Q: What does r2SCAN+rVV10 give for Nb2RuCo3 in P63/mmc?
A: The calculated energy band gap is 0.00 eV.

Task: estimate the HSE06 result for a molybdenum atom occupying a titanium lattice site (Mo_Ti) in TiNb2Al2 in P4/mbm (substitution level 1/6).
Answer: density of states within about 0.4 eV of the Fermi energy 0.487 states/eV per atom

Q: What does r2SCAN give for Zr6Mn7 in R-3m?
A: The density of states within about 0.4 eV of the Fermi energy is 1.090 states/eV per atom, the Hill shear modulus is 18.88 GPa, the Hill-averaged Young's modulus is 54.60 GPa, the elastic modulus C11 is 207.4 GPa, the elastic modulus C12 is 190.1 GPa and the elastic modulus C13 is 117.5 GPa.

Q: What does PET-OMat-S (machine-learned potential) give for a gallium atom occupying a germanium lattice site (Ga_Ge) (4-fold site) in Ca2CuZn4Ge3 in C222 (substitution level 1/9)?
A: The substitution energy is -0.05 eV.

Task: estimate the HSE06 result for the (111) surface of ceria (CeO2) in Fm-3m (15.6 Å film).
Answer: γ_surf 0.78 J m-2
Experiment gives CeO2 (Fm-3m) a mean surface energy of 1.16 J/m² (surface enthalpy, anhydrous surface, averaged over facets, calorimetry on nanoparticles).

Task: estimate the rVV10 result for a sheet of Sb6S4Te5 in C2/m (2 layers).
Answer: calculated smallest valence-to-conduction band gap at the same k-point 0.447 eV

Task: estimate the HSE12 result for In5AlPSb5 in P1.
Answer: calculated widest DOS gap near the Fermi level E_F 0.712 eV and calculated energy separation between the highest filled and lowest empty states 0.712 eV

Q: What does SevenNet-l3i5 (machine-learned potential) give for V8Cr in I4/mmm?
A: The Hill shear modulus is 49.79 GPa, the Hill-averaged Young's modulus is 137.2 GPa, the elastic modulus C11 is 272.2 GPa, the elastic modulus C12 is 142.5 GPa, the elastic modulus C13 is 143.3 GPa and the elastic modulus C33 is 285.9 GPa.

Task: estimate the r2SCAN+D3(BJ) result for Au4Ag in C2/m.
Answer: density of states within about 0.4 eV of the Fermi energy 0.256 states/eV per atom

Task: estimate the HSE06 result for an indium atom occupying a zinc lattice site (In_Zn) (5-fold site) in SrRh2Zn2 in Fmmm (substitution level 1/12).
Answer: substitution energy -0.34 eV

Task: estimate the r2SCAN+rVV10 result for the (11-20) surface of KIrF6 in R-3m (11.4 Å film).
Answer: electron affinity χ 7.13 eV

Task: estimate the SevenNet-0 (machine-learned potential) result for Sc4CNO2 in I4/mmm.
Answer: formation enthalpy -2.21 eV/atom

Task: estimate the HSE06 result for a neutral zinc-on-calcium antisite (Zn_Ca) in CaZnSi in P63/mmc (periodic cell with 24 atoms) (remark: doubtful: the average over energy may be far from the value at the Fermi level itself, and can even change the other way).
Answer: density of states within about 0.4 eV of the Fermi energy 0.130 states/eV per atom

Task: estimate the LAK result for a neutral antimony vacancy (V_Sb) in Al7P4Sb3 in R3 (periodic cell with 42 atoms).
Answer: M_tot per cell 1 μB and highest spin magnetic moment among all atomic sites 0.101 μB

Task: estimate the PBEsol result for a silver atom occupying a copper lattice site (Ag_Cu) in IrCu2Al4 in Cmmm (12.5% Ag doping).
Answer: density of states within about 0.4 eV of the Fermi energy 0.224 states/eV per atom

Task: estimate the HSE06 result for PdCu3 in P63/mmc.
Answer: calculated energy band gap 0.00 eV
Experimentally, PdCu3 (Fm-3m) has a band gap of 0 eV (a metal, no gap).

Q: What does r2SCAN give for HfSnZnN in Cmcm?
A: The density of states within about 0.4 eV of the Fermi energy is 0.249 states/eV per atom, the Hill shear modulus is 18.92 GPa, the Hill-averaged Young's modulus is 50.32 GPa, the Hill-averaged Poisson ratio is 0.330, the polycrystalline longitudinal sound velocity is 2.986 km s⁻¹ and the shear sound speed (polycrystalline) is 1.506 km s⁻¹.

Q: What does r2SCANh give for In2Ga2Al2AsSb5 in P1?
A: The calculated energy band gap is 1.03 eV.

Q: What does LDA give for CaPdCuGa2 in I-4m2?
A: The density of states within about 0.2 eV of the Fermi energy is 0.506 states/eV per atom.

Task: estimate the AM05 result for a neutral Au vacancy in CaAuCuGe2 in I-4m2 (25-atom cell, from the pure elements) (remark: doubtful: it includes the strain energy of another functional's geometry).
Answer: E_form 0.89 eV

Task: estimate the BEEF-vdW result for a cadmium atom occupying a zinc lattice site (Cd_Zn) in MgAgZn in P-6m2 (substitution level 1/12).
Answer: density of states within about 0.4 eV of the Fermi energy 0.270 states/eV per atom

Q: What does PBEsol give for the (110) surface of PdNi4Cu4 in I4/mmm (10.7 Å film)?
A: The γ_surf is 2.48 J m-2.

Q: What does HSE06 give for HgPb2Br4 in C2/m?
A: The calculated widest DOS gap near the Fermi level E_F is 2.091 eV and the calculated energy separation between the highest filled and lowest empty states is 2.091 eV.

Q: What does PBEsol give for a neutral silver interstitial (Ag_i) in Ag2AuGaF6 in C2/m (periodic cell with 30 atoms)?
A: The calculated widest DOS gap near the Fermi level E_F is 0.596 eV and the calculated energy separation between the highest filled and lowest empty states is 0.000 eV.

Q: What does PBEsol give for Hg substituting for In in MgIn2Ga2 in P4/mbm (1 in 12)?
A: The substitution energy is -0.01 eV.

Q: What does HSE12s give for the MnNi2Zn(100) surface in I4/mmm (d_slab = 7.5 Å) (remark: doubtful)?
A: The work function Φ is 4.08 eV.

Q: What does HSE06 give for a neutral arsenic-on-phosphorus antisite (As_P) (next to 3 Ga and 1 In) in In5GaP2As4 in P3m1 (periodic cell with 48 atoms)?
A: The calculated widest DOS gap near the Fermi level E_F is 0.474 eV and the calculated energy separation between the highest filled and lowest empty states is 0.474 eV.

Task: estimate the r2SCAN result for Pd2NiTe4 in C2/m.
Answer: density of states within about 0.2 eV of the Fermi energy 0.517 states/eV per atom

Q: What does PBEsol give for a phosphorus atom occupying an arsenic lattice site (P_As) (site 1 of 3) in In8N3As5 in Pmm2 (substitution level 1/10)?
A: The substitution energy is 0.01 eV.

Q: What does LDA give for Ir4Bi3AsS4 in R3 (remark: doubtful: it includes the strain energy of another functional's geometry)?
A: The energy relative to the composition-weighted average of IrBiS and IrAsS in their P213 forms is 48.62 meV atom⁻¹.

Q: What does LDA give for In3Sn in P4/mmm (remark: doubtful)?
A: The density of states within about 0.4 eV of the Fermi energy is 0.451 states/eV per atom.

Task: estimate the SevenNet-0 (machine-learned potential) result for HfZr2 in P6/mmm.
Answer: formation enthalpy 0.04 eV/atom